Computed values

Compound  Symmetry  System  Theory  Remark  Result
VIr  Cmcm  -  PBEsol  -  average DOS within approximately ±0.2 eV of the Fermi level 0.605 states/eV per atom
Pd3In  Pm-3m  +1% uniaxial strain along [001]  TPSS  -  volume 16.0 Å^3/atom
Ti-Co-Mo compound TiCoMo  Imma, no. 74  -  LDA  doubtful: it includes the strain energy of another functional's geometry  formation energy -0.13 eV atom⁻¹
Sr2OS  R-3m, no. 166  -  HSEsol  -  calculated E_g^dir 3.781 eV